First-principles data

Crystal & Symmetry & Case & Method & Remark & Isotropic part of the ²⁹Si hyperfine tensor [MHz] & Silicon-29 dipolar hyperfine coupling constant (A∥ − A$_{iso}$)/2 [MHz] \\
\hline
diamond cubic Si & Fd-3m & Au on Si's site next to Se on Si's site, charge +2, spin 1/2, about Cs symmetry, nucleus: Si with 4 Si at 2.35 to 2.36 Å, 3.74 Å from the atom with the most spin & PBEsol on HSE06 geometries & the isotropic part lacks core polarization & -8.08 & -3.10 \\
4H-silicon carbide & - & aluminum dopant on a silicon site paired with a scandium dopant on a silicon site, 4H polytype, charge -1, spin 1/2, on the hexagonal site of Si and the quasi-cubic site of Si, about Cs symmetry, nucleus: Si with 4 C at 1.83 to 1.88 Å, 1.83 Å from the atom with the most spin, mean of 2 alike & r2SCAN on HSE06 geometries & the isotropic part lacks core polarization & 27.3 & 0.51 \\
hafnium silicate & I4$_1$/amd, No. 141 & titanium dopant on a hafnium site paired with a hafnium monovacancy, charge -1, spin 1/2, about C1 symmetry, nucleus: Si with 4 O at 1.61 to 1.69 Å, 1.69 Å from the atom with the most spin & r2SCAN on HSE06 geometries & this charge is never the stable one; the isotropic part lacks core polarization & 33.1 & -0.90 \\
β-silicon nitride & P6$_3$/m, No. 176 & silicon-on-nitrogen antisite paired with a titanium dopant on a silicon site, charge +3, spin 1, on the N site with 3 Si at a mean 1.74 Å, about Cs symmetry, nucleus: Si with 4 N at 1.72 to 1.78 Å, 3.99 Å from the atom with the most spin, mean of 2 alike & PBEsol on HSE06 geometries & the isotropic part lacks core polarization & -6.60 & -0.52 \\
zinc-blende Si$_{0.5}$Ge$_{0.5}$ & - & manganese interstitial, an ordered alloy, charge +2, spin 5/2, about Td symmetry, nucleus: Si with 4 Ge at 2.40 Å, 4.63 Å from the atom with the most spin, mean of 12 alike & DD-PBE0 on HSE06 geometries & the isotropic part lacks core polarization & -1.39 & -0.25 \\
disilicon dinitride oxide & Cmc2$_1$, No. 36 & boron dopant on a silicon site paired with a phosphorus dopant on a silicon site, charge +1, spin 1/2, about C1 symmetry, nucleus: Si with 1 O at 1.60 Å and 3 N at 1.70 to 1.81 Å, 1.81 Å from the atom with the most spin & DD-PBE0 on HSE06 geometries & not fully relaxed; the isotropic part lacks core polarization & 28.8 & 0.37 \\
α-quartz SiO2 & P3221 & C on O's site next to S on O's site, charge +1, spin 1/2, about C1 symmetry, nucleus: Si with 3 O at 1.58 to 1.60 Å and 1 S at 2.27 Å, 3.61 Å from the atom with the most spin & DFT-HSE06 & the isotropic part lacks core polarization & -73.2 & -5.81 \\
ZrSiO4 & I41/amd & Al on Si's site next to F on O's site, charge -1, spin 1/2, about Cs symmetry, nucleus: Si with 4 O at 1.61 to 1.63 Å, 3.67 Å from the atom with the most spin, mean of 2 alike & PBEsol on HSE06 geometries & the isotropic part lacks core polarization & -0.53 & -0.70 \\
cubic Y2O3 & Ia-3 & Si on Y's site next to Si on Y's site, charge +1, spin 1/2, on the Y site with 6 O at a mean 2.28 Å and the Y site with 6 O at a mean 2.28 Å, about C1 symmetry, nucleus: Si with 4 O at 1.65 to 1.70 Å, part of the defect, 3.63 Å from the atom with the most spin & PBEsol on HSE06 geometries & this charge is never the stable one; the isotropic part lacks core polarization & -4.89 & -0.17 \\
monoclinic HfO2 & P21/c & Si on Hf's site next to Zr on Hf's site, charge -1, spin 1/2, about C1 symmetry, nucleus: Si with 3 O at 1.67 to 1.70 Å, part of the defect and with the most spin & DFT-HSE06 & the isotropic part lacks core polarization & -1745 & -60.2 \\